DFT results

At the HSE level, Cs$_{24}$Cr$_7$O$_{25}$(TeO$_3$) (P1, triclinic) shows a heat of formation of -1.66 eV/atom.

At the r²SCAN+U+rVV10 level, NiSeO$_4$ (Cmcm, orthorhombic) shows a heat of formation of -0.97 eV/atom.

At the r²SCAN level, a (001) slab of V$_3$Si$_2$O$_8$ (Cmce, orthorhombic) shows an E$_{surf}$ of 2.04 J/m².

At the QSGW with the vertex level, pyrite-type MgSe$_2$ (Pa$\bar{3}$, cubic) shows a fundamental gap from vertex-corrected quasiparticle self-consistent GW of 3.35 eV and a lowest direct QP bandgap (QSGW incl. vertex correction) of 3.63 eV.

At the r²SCAN level, the neutral O vacancy (VO) in ZnInGaO$_4$ (R3m, rhombohedral) shows a vacancy-induced change in total magnetic moment of 0.00 Bohr magnetons.

At the r²SCAN level, Ba$_2$Cu$_2$S$_3$ (C2/m, monoclinic) shows a heat of formation of -1.43 eV/atom.

At the r²SCAN level, a (111) slab of TmPt$_2$Cu (P4/mmm, tetragonal) shows a WF of 4.27 eV.

According to r²SCAN, perovskite LaPdO3 has a shear modulus G of 34 GPa and a Young's modulus E of 95 GPa.

According to r²SCAN+rVV10, AgHg$_2$InS$_4$ (I$\bar{4}$2m, tetragonal) has a total magnetic moment per atom of 0.00 μ_B/atom.

At the r²SCAN+rVV10 level, Ca$_2$Sn$_3$O$_8$ (R$\bar{3}$m, rhombohedral) shows a calculated energy gap of 3.07 eV.

According to r²SCAN, NbBe (Cmcm, orthorhombic) has a calculated energy gap of 0.00 eV.

According to r²SCAN, Ti$_5$Sn$_2$N$_3$ (R$\bar{3}$m, rhombohedral) has a heat of formation of -1.30 eV/atom.

According to HSE, MgAl$_2$GeN$_4$ (I$\bar{4}$2m, tetragonal) has a volume per atom of 11.0 Å^3/atom.

According to r²SCAN, Hf3Cu2Ge3 (Cmcm) has an incompressibility of 150 GPa.

According to GGA-PBEsol, a (110) slab of LiRhIn$_2$ (Fm$\bar{3}$m, cubic) has a WF of 4.28 eV.

At the r²SCAN level, SrLaMnNbO6 (Pc) shows a shear modulus G of 64 GPa and a Young's modulus E of 167 GPa.